DFT results

| compound | symmetry | case | theory | lowest optical phonon at the zone centre (negative if imaginary) [cm⁻¹] |
|---|---|---|---|---|
| rhombohedral KLi2As | R3m | - | BLYP | 56.91 |
| tetragonal Sr2SH2 | I4/mmm | at the lattice parameters of Ba2SH2 | PBEsol | 28.28 |